Calculated properties

## fluorine-on-oxygen substitutional defect in amorphous indium-gallium-zinc oxide (In:Ga:Zn molar ratio of 5:1:3), O site, original bond lengths Ga–O 1.92 Å, Zn–O 2.14 Å, In–O 2.26 and 2.28 Å
DD-PBE0 results
remark: a learned potential made the glass; not checked against measurements; one site in one model; one of its charges may have a lower form
transition level below conduction band (+1/-1): -0.60 eV

## nitrogen-on-oxygen substitutional defect in amorphous indium-gallium-zinc oxide (In:Ga:Zn molar ratio of 2:3:1), O site, originally CN = 3 with r(O–Ga) = 1.81, 1.87 Å and r(O–In) = 2.25 Å
HSE06 (relaxed in HSE06) results
remark: a learned potential made the glass; not checked against measurements, and a related check on crystals missed; the RPA puts such levels lower in energy; one site in one model
transition level below conduction band (+1/-1): 1.04 eV

## O_i in a-In-Zn-O (In:Zn = 5:1), at a site where it rests at charge 0 as a peroxide ion, with O bonded to Zn at 1.98 Å, Zn at 2.05 Å, In at 2.22 Å, and O bonded to Zn at 2.01 Å, In at 2.42 Å, In at 2.44 Å
DFT-r2SCAN results
remark: a learned potential made the glass; not checked against measurements, and a related check on crystals missed; a single hole may be bound too weakly; one site in one model; includes a lasting rearrangement of the glass; a lower form of another sort isn't counted; the holes would rather be in the valence band
transition level below conduction band (-1/-2): 0.92 eV
transition level above valence band (-1/-2): -0.05 eV

## interstitial O in amorphous In2O3, at a site where it rests at charge 0 as a peroxide ion, with O bonded to In at 2.15 Å, In at 2.40 Å, and O bonded to In at 2.20 Å, In at 2.23 Å, In at 2.26 Å
DD-PBE0 results
remark: a learned potential made the glass; not checked against measurements, and a related check on crystals missed; a single hole may be bound too weakly; one site in one model; a lower form of another sort isn't counted
transition level below conduction band (-1/-2): 1.42 eV
transition level above valence band (-1/-2): 1.11 eV